crystal; symmetry; theory; result
Ag1 Te2; Pnnm, orthorhombic; HSE06; calculated band gap with spin-orbit coupling 0.00 eV
Fe13O14; R-3; r2SCAN+U; "mean Bader charge (Fe) 1.50 e; mean Bader charge (O) -1.40 e"
Al8 Sc1 Zr3; P3m1, trigonal; r²SCAN; "states at the Fermi level per eV per atom of its element (Sc 3d) 0.82; states at the Fermi level per eV per atom of its element (Zr 4d) 1.12; states at the Fermi level per eV per atom of its element (Al 3p) 0.088"
Au1 Se2 Y1; Pc, monoclinic; r²SCAN; calculated band gap 0.8 eV
Bi1 Sb5 Sr8; I-4, tetragonal; r2SCAN+rVV10; elastic constant (C16) -1.8 GPa
Ga2 Ir1 La1 Ru1; I-4m2, tetragonal; r²SCAN; "plasma frequency 2.42 eV; rms Fermi velocity 3.49 ×10⁵ m/s; resistivity times mean free path 33.7 ×10⁻¹⁶ Ω m²; lowest plasma frequency 2.33 eV; highest plasma frequency 2.47 eV; resistivity times mean free path along best axis 31.5 ×10⁻¹⁶ Ω m²"
As1 Pd1 Ti1; P-62m, hexagonal; r²SCAN; bulk modulus 151 GPa
F4 Np1 O2 Rb2; C2/m, monoclinic; r2SCAN+U; volume 18 Å³ per atom